First-principles data

r2SCAN with semicore states gives a Zn atom (bonded to 4 O at 1.89 to 2.01 Å) in a-In–Ga–Zn–O with cation ratio In:Ga:Zn = 2:1:2 (no defects, quench #1) (remark: such values missed their lab check; a learned potential made the glass) a C_Q(⁶⁷Zn) of 27.9 MHz.

rev-vdW-DF2 predicts that the band of the rock of CH3 bonded to N (mixed with the antisymmetric N-C stretch of CH3 bonded to N; the 2nd highest in wavenumber of 3 such; 10 modes per cell) at the reacting site after the step N-H* + Hf(NMe2)4 → N-Hf(NMe2)3* + HNMe2 on β-Si3N4(0001) (NH2: 6.0 nm⁻², NH: 6.0 nm⁻²) (lateral cell size 1.5 nm²) (remark: such values missed their lab check in r2SCAN+rVV10; the product may have lower forms) has a mean harmonic wavenumber weighted by IR intensity of 1089 cm-1.

LDA gives polar o-ZrO2 with 3.12% of the cations replaced by Ba and 1.56% of the O sites left vacant as compensation ((111) layer under equibiaxial strain of +1%, one Zr31BaO63 special quasi-random cell, domain-wall-free switching through Pbcm with oxygen displaced across the cation layers) (remark: not checked against measurements) an energy barrier to polarisation reversal, ΔE_b of 135.4 meV per formula unit, a total energy change on polarization reversal with the dopant configuration frozen of 1.6 meV per formula unit and a ferroelectric polarization P_s along c, half of the total reversal 2P_s of 64.8 μC cm⁻².

r2SCAN+rVV10 predicts that the etch reaction InF3(s) + HCOOH(g) → InF2(HCOO)(g) + HF(g) of InF3 bulk phase (R-3c) has a net reaction energy per atom removed of 3.02 eV.

PBEsol on r2SCAN+rVV10 geometries gives a free-standing (111) film of 5 cation layers cut from cubic P-43m ZrO2 (with 4 H2O taken up on each face per 45 Å² cell) (remark: not checked against measurements) an energy of the parent bulk crystal relative to the bulk monoclinic (P21/c) phase of 100.1 meV per cation.

LAK + Landauer transport gives solute Ti at the Σ11 (332) [1-10] symmetric tilt boundary of a bcc Mo bicrystal (replacing Mo, 1.07 solute atoms per nm²) (remark: the same calculation in r2SCAN missed its lab check on pure metals' clean boundaries; the solute hardly binds there; the solute's site lies off the boundary plane; may not be converged) a RA_doped − RA_clean of -0.019 fΩ m², a specific resistance of 0.938 fΩ m², an average probability of electron reflection of 52.1 % and an area-normalized Landauer conductance of 0.5548 ×10¹⁵ S/m².

PBEsol gives rutile TiO2 with 1 Mg_Ti and 1 V_O per 8-f.u. cell (lowest in energy of the configurations sampled, (110) film fully strained on IrO2, Cm structure, undistorted rutile axes a ≤ b, monodomain at 0 K with strain held fixed) (remark: the same calculation in r2SCAN+rVV10 missed its lab check; functionals disagree on whether it's polar; for one orientation of the dopants; the cell is polar, so this may be a frozen ferroelectric's response; its symmetry isn't settled; undoped rutile TiO2 comes out much too soft) a lowest principal static dielectric constant of 48.3, a second-largest principal static dielectric constant of 75.0 and a lower bound on the highest principal static permittivity of 84.

r2SCAN+rVV10 predicts that perovskite SrHfO3 with 1 Al and 1 Nb both substituting for Hf per 8 formula units (stress-free P-1 cell, most stable atomic arrangement found) (remark: not checked against measurements) has a mean aluminum–ligand distance of 1.961 Å, a shortest Al bond length of 1.932 Å, a CN_eff(Al) of 5.9, a greatest distance of any Al atom from its ideal site of 0.00 Å and a greatest distance of any O atom from its ideal site of 0.50 Å.

LAK on r2SCAN geometries gives an O atom (bonded to 3 In, 1 Ga and 1 Zn; to 2 In, 1 Ga and 1 Zn without the defect; 3.81 Å from the defect) at interstitial H (charge +1; as a hydroxyl; nearest metals Zn at 2.3 Å, Ga at 2.5 Å, In at 2.6 Å, Zn at 2.8 Å and In at 2.9 Å) in a-InGaZnO4 (low density, 5.53 g/cc) (remark: such values missed their lab check; a learned potential made the glass) a ¹⁷O C_Q of -1.83 MHz.

ωB97M-V/SMD//B3LYP-D4 gives Si(OSiH3)(SiH3)(OH)-SiH3 in water (before reaction begins at the bond denoted by the dash) a Si-Si Wiberg bond order (bond to the leaving group) of 0.93, an IAO partial charge of the central Si of 1.07 e, an IAO charge on the leaving Si of 0.34 e, an orbital energy of the HOMO of -9.190 eV and an energy of the lowest unoccupied molecular orbital (which may be diffuse) of 0.792 eV.

r2SCAN-D4//rev-vdW-DF2 gives gaseous Ga2(NEt2)2(tBu)2Cl2 in the saturated vapor over solid Ga2(NEt2)2(tBu)2Cl2 (molecular crystal, space group P-1, Z = 1 in the primitive cell) (remark: the same calculation in rev-vdW-DF2 missed its lab check on differences between like compounds; melting and decomposition are ignored; this method overstates metal-organics' vapor pressures, on average over tenfold; a very soft mode may overstate the entropy and pressure) a mole fraction x at the 1 Torr vapor-pressure temperature of 1.

r2SCAN+rVV10 gives the reaction Si-O + H2O → Si-OH + H-O of one molecule with one Si-O bond in amorphous SiO2 structure of typical density obtained via bond-switching moves (scission of a representative 1.61 Å bond, with 4 O around the attacked silicon and 2 Si subtending 166° at the leaving oxygen) (remark: the glass is a bond-switching model) a change in zero-point energy on forming the prereaction complex from the gas-phase molecule and the empty glass of 0.06 eV.

transition-state theory on optB88-vdW//r2SCAN+rVV10 predicts that the reaction O-H* + MoO2Cl2 → O-MoO2Cl* + HCl on amorphous HfO2 with 6.7 OH per nm² (1.19 nm² cell, gas at 10 Pa) (remark: r2SCAN+rVV10 missed its lab check on sticking probabilities; a lower path may exist; one patch of a glass that a learned potential made; with estimated vibrations) has an Arrhenius activation energy of the reaction from the adsorbed state at 250 °C of 0.66 eV, a log10[k(250 °C)/s⁻¹] for the adsorbed precursor state reacting of 7.0, a log10 of the rate constant of the reverse reaction in s⁻¹ at 250 °C of 11.8 and a log10 of the reactive uptake coefficient at 250 °C of 0.0.

PBEsol on r2SCAN geometries predicts that an added Sn atom in a-SiO2 (charge q = +1, average of all cells) (remark: the same calculation in r2SCAN missed its lab check; a learned potential made the glass) has an E_m for migration 10 Å away from the lowest-energy site of 0.70 eV.

DLPNO-CCSD(T)/CBS//B3LYP-D4 plus ωB97M-V/SMD solvation predicts that the aqueous cleavage of the Si-O bond of SiF3-OSiH3 (a cluster model of SiO2) by water (helped by NH3) (3 further explicit waters, etchant at 1 mol/L, an alternative to the lowest path found, associative path) (remark: this method missed its lab check) has a Gibbs free energy barrier at 25 °C (largest rise from the reactants or any preceding minimum) of 74.1 kJ mol⁻¹.

LDA gives orthorhombic (oIII, Pca2_1) HfO2 with 3.12% of its oxygen sites left vacant without charge compensation (single-domain (001)-oriented film, 0% biaxial strain, Hf32O62 supercell, axis 1 along the long axis, axis 3 along the polarization referenced to fluorite) (remark: not checked against measurements) a piezoelectric coefficient e33 of -1.76 C/m², a piezoelectric coefficient e31 of -1.15 C/m², a piezoelectric coefficient e32 of -1.35 C/m², a piezoelectric coefficient e15 of -0.12 C/m² and a piezoelectric coefficient e24 of 0.73 C/m².